DFT results

clean (110) surface of RuAl, surface Ru atom (bonded to H, 6 Al and 4 Ru; level with the adsorbate-free surface's top heavy atom) beside intact adsorbed HfCp(NMe2)3, adsorbed at an areal density of 1.00/nm² by r2SCAN ΔSCF on r2SCAN+rVV10 geometries (remark: its lab check passed, but had no case like this; partly dissociated, with a bond stretched by over 18%; at best metastable, as a reacted form is lower) → Ru 3d5/2 core-level shift with respect to the substrate line -0.16 eV, Ru 3d5/2 CLS in the initial-state approximation, relative to the substrate peak -0.04 eV, final-state contribution to the Ru 3d5/2 core-level shift relative to the substrate peak -0.12 eV